otherwise H-saturated Si(111), reaction BH3(g) → BH2* + H* (dissociative adsorption) at two neighbouring top atoms (bare Si and bare Si), surface cell area 1.15 nm²; RPBE//r²SCAN+rVV10 (remark: not checked against measurements); E_ads before reaction (negative = bound): -1.09 eV; energy of reaction, from isolated reactants to product: -1.95 eV
α-cristobalite SiO2(101) with 4.9 single silanols per nm², etch step (*O)2(*S)SiF + H(g) → (*O)(*S)SiF• + *OH (H• breaking the Si-O back bond, from the O side; S in place of one of the site's O neighbours), 1.63 nm² cell; ωB97M-V//r²SCAN+rVV10 with a CCSD(T) cluster correction (remark: not checked against measurements); E_ads before reaction (negative = bound): -0.01 eV; reaction energy referenced to the separated reactants: 0.96 eV
Si0.5Ge0.5(100)-(2×1):H surface (one H per dimer atom), reaction Si-H* + ZnEt2 → Si-ZnEt* + C2H6 (ligand exchange on a hydrogen-ended surface), surface cell area 1.22 nm²; rev-vdW-DF2//r²SCAN+rVV10 (remark: not checked against measurements; one random arrangement of the alloy); E_ads before reaction (negative = bound): -0.46 eV; overall reaction energy, from separated reactants to separated products: -1.08 eV; ΔE_rxn from the separated reactants to the adsorbed products, prior to desorption: -1.28 eV; desorption energy of the gaseous product: 0.20 eV